DFT results

1. (001)-oriented polar orthorhombic Hf0.5Zr0.5O2 (space group Pca2_1) between short-circuited tantalum-terminated TaN(111) electrodes, 8 cation planes thick, ordered alloy, rock-salt TaN strained to fit the film, abrupt single-domain model, polarization counted from cubic fluorite, with 1/2 O removed for each outermost cation at its top interface, polarized toward the top interface, at the interface that the polarization points away from: r²SCAN+rVV10 (remark: not checked against measurements; an electrode reconstructed) surface density of contacts between the film's Hf and the electrode's Ta 13.9 per nm², minimum d(Hf–Ta) across the interface (film Hf, electrode Ta) 2.93 Å, average Hf(film)–Ta(electrode) contact distance 3.52 Å